Computed values

ScTaGa [P4/nmm, No. 129] by r²SCAN -> magnitude of e²qQ/h at the Ta site 150 MHz, highest Ta NQR frequency 32.2 MHz, main component V_zz of the EFG tensor at Ga -3.69 ×10²¹ V/m², EFG asymmetry parameter η at the Ga site 0.00, magnitude of e²qQ/h at the Ga site 15.3 MHz, highest Ga NQR frequency 7.63 MHz
MnTeSe [P3m1, No. 156] by r2SCAN+rVV10 -> magnitude of the Mn spin magnetic moment with spin-orbit coupling 3.51 Bohr magnetons, magnitude of the Te spin magnetic moment with spin-orbit coupling 0.25 Bohr magnetons, total spin moment M_spin with spin–orbit coupling (SOC) 3.12 μB per formula unit
Ca3La2Si4 [P21/c, No. 14] by r²SCAN -> Bader volume averaged over Ca sites 14.7 Å^3, Bader volume averaged over La sites 25.9 Å^3, Bader volume averaged over Si sites 35.0 Å^3
V5Sb(PO4)6 [P1, No. 1] by r2SCAN+U shifted to the HSE06 gap -> index of refraction at 589 nm along a principal axis tilted 34° from b 1.61, refractive index at 589 nm in a direction 47° from the a axis 1.90, n (λ = 589 nm, E at 57° to c) 1.93
Ca2PdZn4Si3 [P-4m2] by r²SCAN -> C_abs/V of a small sphere in water (400–700 nm) 11 μm²/μm³, C_abs/V of a small sphere in water (700–1350 nm) 8.8 μm²/μm³
SrCoZn [Imma] by r²SCAN -> Bader volume averaged over Sr sites 18.4 Å^3, Bader volume averaged over Co sites 20.6 Å^3, Bader volume averaged over Zn sites 20.7 Å^3
Sr2SI2 [R-3m] by r2SCAN+rVV10 -> electron mass m* in the basal (ab) plane 0.54 mₑ, electron effective mass along the c axis 45 mₑ
Ba5Zr2N6 [P-1, No. 2] by r²SCAN -> band gap pressure coefficient 58.8 meV/GPa, calculated band-gap deformation potential dE_g/d ln V -3.49 eV, calculated derivative of the smallest direct gap with respect to ln V -3.69 eV, bulk modulus −V(∂P/∂V) 59.4 GPa
TbCo12B6 [R-3m, No. 166] by r²SCAN -> ΔH_f -0.25 eV/atom
Rb2CePmS4 [P2/m] by r2SCAN+rVV10 (remark: 4f levels left out) -> distance to the convex hull 0.0 meV atom⁻¹, ρ 4.17 g/cm^3, M_tot (excl. Pm 4f) 1 μB per formula unit
LiMn2F7 [C2/c, No. 15] by r2SCAN+U shifted to the HSE06 gap -> threshold energy for direct absorption of 1 per micrometer 3.39 eV, calculated E_onset − E_g 0.06 eV, threshold energy for direct absorption of 10 per micrometer 3.81 eV, α at 589 nm (direct transitions only) 0.00 per μm, η_max of an ideal 0.5 μm thick solar cell (direct transitions only) 1.7 %
Mg2NiIn8 [P4/mmm, No. 123] by r²SCAN -> L* (CIELAB colour) 93, a* 0.00, b* coordinate in CIELAB colour space 0.00, chroma C* 1
Zr2FeIr9 [P4/mmm, No. 123] by r²SCAN -> magnetic polarization J 0.20 T, spin polarization ratio at the Fermi level 20 %
RaBe2As2 [I4/mmm, No. 139] by r²SCAN -> energy separation ΔE to the next valence band 0.00 eV
BaFe3(PO4)3 [Imma, No. 74] by r2SCAN+U -> C11 210 GPa, C12 83.2 GPa, C13 68.5 GPa, C22 177 GPa, C23 63.6 GPa, C33 215 GPa
CsTaSBr4 [C2, No. 5] by r2SCAN + SOC -> spin splitting ΔE_VB 26 meV, SOC-induced conduction-band spin splitting 13 meV, linear spin-splitting coefficient of the conduction band 0.15 eV Å
Cs2KNiF6 [I4/mmm] by r2SCAN+U -> Bader volume averaged over Cs sites 32.8 Å^3, Bader volume averaged over K sites 17.9 Å^3, Bader volume averaged over Ni sites 7.0 Å^3, Bader volume averaged over F sites 14.5 Å^3
RbCu2SnF8 [P-1, No. 2] by r2SCAN+U -> net spin moment 0.08 μB per atom
Cr2RhIr [I4/mmm, No. 139] by r²SCAN -> magnitude of the Cr spin magnetic moment with spin-orbit coupling 2.75 Bohr magnetons
Ca3Zn6Sn5 [Pmmn, No. 59] by r²SCAN -> Bader volume averaged over Ca sites 15.1 Å^3, Bader volume averaged over Zn sites 19.1 Å^3, Bader volume averaged over Sn sites 31.1 Å^3
SrLa4Pd4 [I4/m, No. 87] by r²SCAN -> bare Drude plasma energy 2.93 eV, minimum unscreened plasma energy over polarizations 2.50 eV, lowest plasmon excitation energy 10.55 eV, Q_LSP (−ε′/ε″) at 633 nm 0.45, α_s (opaque sample) 44 %, fraction of daylight transmitted by a 10-nm-thick film 41 %
Ba5Pt2Au5 [C2/m] by r²SCAN -> volume per atom 30.2 A^3/atom
Ca2NiPd3Sn4 [P-4m2, No. 115] by r²SCAN -> minimum nickel–tin bond distance d_min 2.59 Å, minimum palladium–tin bond distance d_min 2.59 Å, minimum calcium–tin bond distance d_min 3.42 Å
SrCd [Pm-3m] by r²SCAN -> Sr 4d contribution to N(E_F) in states per eV per Sr atom 0.78, Cd 4d contribution to N(E_F) in states per eV per Cd atom 0.006